Y2TaBiO8 in I-4m2 | MACE-MPA-0 (machine-learned potential) | shear modulus (VRH average): 31.55 GPa | polycrystalline Young's modulus (Hill): 86.80 GPa | maximum phonon frequency at Γ (simulation cell): 860.9 cm-1 | enthalpy of mixing ΔH_mix from the I41/amd end members YBiO4 and YTaO4: 4.323 meV per atom | Poisson's ratio (Voigt–Reuss–Hill average): 0.376 | polycrystalline longitudinal sound velocity: 5.088 km/s
NbC in P-6m2, #187 | SevenNet-l3i5 (machine-learned potential) | shear modulus (VRH average): 137.3 GPa | polycrystalline Young's modulus (Hill): 357.8 GPa | elastic modulus C11: 453.4 GPa | elastic modulus C12: 198.0 GPa | elastic modulus C13: 181.6 GPa | elastic modulus C33: 744.7 GPa; vs experiment: NbC (Fm-3m): shear modulus = 182 GPa, Young's modulus = 580 GPa
MnPtSe2S2 in P2/m, #10 | rev-vdW-DF2 (remark: not the ground state) | shear modulus (VRH average): 28.46 GPa | polycrystalline Young's modulus (Hill): 71.67 GPa | maximum phonon frequency at Γ (simulation cell): 312.3 cm-1 | largest local spin magnetic moment μ_spin: 2.799 μB | Poisson's ratio (Voigt–Reuss–Hill average): 0.259
BaSrMgS2I2 in I4mm | MACE-MPA-0 (machine-learned potential) | shear modulus (VRH average): 17.09 GPa | polycrystalline Young's modulus (Hill): 43.77 GPa | maximum phonon frequency at Γ (simulation cell): 343.3 cm-1 | enthalpy of mixing ΔH_mix from the I4/mmm end members Ba2MgS2I2 and Sr2MgS2I2: 5.006 meV per atom | Poisson's ratio (Voigt–Reuss–Hill average): 0.281 | polycrystalline longitudinal sound velocity: 3.613 km/s